DFT-PBE predicts that LaPdRuSn₂ (I4̄m2, tetragonal) (ε_[001] = -0.8%, uniaxial) has an average Poisson strain of 0.372 %.
DFT-r2SCAN predicts that γ-TiCu (P4/nmm, tetragonal) (ε_[110] = -1.5%, uniaxial) has an average Poisson strain of 0.465 %.
DFT-PBE gives Ru₂Co₂NiSi₁₀ (R3m, rhombohedral) (ε_[0001] = -1.5%, uniaxial) an average Poisson strain of 0.478 %.
DFT-PBEsol gives ordered GeSe₀.₅Te₀.₅ (P3m1, trigonal) (ε_[112̄0] = -0.75%, uniaxial) an average Poisson strain of 0.241 %.